Simulation summary

| compound | symmetry | case | functional | remark | result |
|---|---|---|---|---|---|
| pyrite-type NiS₂(001) surface | - | 5.5 Å thick | DFT (r2SCAN) | doubtful: it includes the strain energy of another functional's geometry | surface energy 0.18 J/m2 |
| Na₂AgIn₃S₆ | C2/m | - | PET-OMat-S (machine-learned potential) | - | shear modulus (Hill average) 22.38 GPa; Young's modulus (Hill average) 58.34 GPa; highest zone-centre vibration of the computed cell 272.7 cm⁻¹; energy of mixing from NaInS2 and AgInS2 in the R-3m structure -0.863 meV/atom; Poisson's ratio (Hill average) 0.303; longitudinal speed of sound in a polycrystal 4.189 km/s |